Calculated properties

Crystal  Space group  Case  Functional  Remark  Result  experiment
POCl3  Pmn21  at 3 GPa  DFT-LDA  -  computed energy gap 4.58 eV  -
monoclinic HgPbZnCdS₄  Cm  -  BEEF-vdW  -  computed minimum direct energy gap 1.373 eV  -
InB2As3  P63/m  -  SOGGA  -  electronic density of states near the Fermi level (within about 0.4 eV) 0.158 states/eV per atom  -
Cu2CdGeSeS3  P1  -  DFT (r2SCAN)  -  effective mass of electrons 0.12 m₀  -
orthorhombic Mg₃MnO₄  Cmmm  -  PET-OMat-S (machine-learned potential)  -  K0 144 GPa  -
monoclinic C₃H₃BrN₂O₃  P2₁/m  -  r2SCAN+D3(BJ)  -  effective mass of electrons 4.55 m₀  -
hexagonal Pd₂Au₃AgIn₃  P-62m  -  DFT-LDA  doubtful  electronic density of states near the Fermi level (within about 0.2 eV) 0.367 states/eV per atom  -
trigonal zirconium diiodide  P-3m1  -  rev-vdW-DF2  -  formation enthalpy -1.10 eV/atom  ZrI2 (phase not stated): formation enthalpy = -259.41 kJ/mol (298 K)
orthorhombic VPdSi  Pnma  -  DFT (r2SCAN)  doubtful  K0 180 GPa  -
tetragonal Mn₃CoNi₄  P4/mmm  -  WC  -  computed energy gap 0.00 eV  -
orthorhombic TiAlO₃  Pnma  under biaxial strain of +3% in the (001) plane  WC  -  electronic density of states near the Fermi level (within about 0.4 eV) 0.438 states/eV per atom; spin polarization near the Fermi level 96.93 %; highest spin magnetic moment among all atomic sites 0.819 Bohr magnetons  -
orthorhombic Cr₂Fe  Fmmm  -  PBEsol+SOC  -  magnetization M 0.58 μB/atom  -
orthorhombic NaAu₃ZrTe₄  Imm2  -  SevenNet-l3i5 (machine-learned potential)  -  formation enthalpy -0.47 eV/atom  -
monoclinic In₂Ti₂O₇  C2/m  -  DD-r2SCANH  -  computed energy gap 5.71 eV  -
orthorhombic SrIrIn  Pnma  -  DFT (r2SCAN)  -  formation enthalpy -0.45 eV/atom  -
monoclinic LaGdH₂I₄  C2/m  -  HSE06+D3(BJ)  doubtful: it includes the strain energy of another functional's geometry  formation enthalpy -1.68 eV/atom  -
orthorhombic BaSi2  Pnma  at 6 GPa  DFT (r2SCAN)  -  longest Ba bond length in the first coordination shell 3.558 Å; volumetric strain -12.59 %  -
InAlPBi  P3m1  -  DFT (r2SCAN)  -  electronic density of states near the Fermi level (within about 0.2 eV) 0.165 states/eV per atom; ⟨vF⟩ 3.345 10⁵ m/s; G_VRH 21.15 GPa; VRH Young's modulus 55.75 GPa; C11 76.15 GPa; C12 38.23 GPa  -
trigonal TiSnS₂Te₂  P-3m1  -  r2SCAN+rVV10  -  R at 589 nm 40.99 %; refractive index at a wavelength of 589 nm 3.785; k (589 nm) 1.661; refractive index at a wavelength of 193 nm 1.443; k (193 nm) 2.157  -
triclinic ordered Ba₂GeN₂BrI₀.₅Cl₀.₅  P1  -  B3LYP  -  computed energy gap 4.30 eV  -
ZrNi2P2  I4/mmm  -  hybrid DFT (HSE06)  doubtful: it includes the strain energy of another functional's geometry  formation enthalpy -0.98 eV/atom  -
trigonal NbPt₃S₈  P-3m1  +3.6% biaxial strain in (0001), no Poisson relaxation  r2SCAN+D3(BJ)  -  electronic density of states near the Fermi level (within about 0.4 eV) 0.211 states/eV per atom; strain energy Es 35.11 meV/atom; average of the two in-plane principal stresses (tension taken as positive) 7.747 GPa  -
trigonal Ta₄IrRhAl₆  P-3m1  -  PET-OMAD-S (machine-learned potential)  -  volume 15.1 Å^3/atom  -
tetragonal ScRuZn₅  P4/mmm  -  MN12-SX  -  electronic density of states near the Fermi level (within about 0.2 eV) 0.396 states/eV per atom  -
trigonal ordered In₀.₂₅Al₀.₇₅P₀.₆₂₅As₀.₃₇₅  P3m1  -  rSCAN  -  effective mass of electrons 0.38 m₀  -
cubic TaCoSi  F-43m  -  hybrid DFT (HSE06)  -  computed energy gap 1.84 eV  -
trigonal SrCa₂N₂  P-3m1  -  DFT (r2SCAN)  -  cell parameter a 3.984 Å; lattice parameter c 6.756 Å; mass per unit volume 3.500 g cm⁻³; ⟨dNN⟩ 2.487 Å  -
orthorhombic ordered In₀.₂₅Ga₀.₇₅P₀.₅Sb₀.₅  Cmm2  ordered Cmm2 structure  DFT (r2SCAN)  -  cell parameter a 8.309 Å; b lattice parameter 8.363 Å; lattice parameter c 5.921 Å; mass per unit volume 5.080 g cm⁻³; ⟨dNN⟩ 2.497 Å  -
tetragonal MnPt₃Ni₄  P4/mmm  -  DFT-LDA  not the ground state; doubtful: the cell isn't fully relaxed; without LO-TO splitting  top zone-centre optical mode 279 cm^-1  -
Pb3Ge2Sn  I-4m2  -  DFT (PBEsol)  -  computed energy gap 0.00 eV  -
Rb2NiBrCl2I  Amm2  -  DFT (PBEsol)  doubtful  effective mass of electrons 0.92 m₀  -
Au8Ag3  C2/m  -  optB86b-vdW  -  electronic density of states near the Fermi level (within about 0.4 eV) 0.272 states/eV per atom  -